First-principles data

Calculations on a Ce dopant on a Zr site in monoclinic zirconium(IV) oxide with HSE06 hybrid DFT (remark: the carriers may be the host's own; a charge may not be stable; not checked against measurements) yield a highest stable charge of 2 e.
Calculations on interstitial Mg in Zn2SnO4 in P4122 with DD-RSH-CAM (remark: a further charge may be stable; a lower state may be missing; the guest may have taken a host atom's site; this method missed its lab check) yield a highest stable charge of 2 e.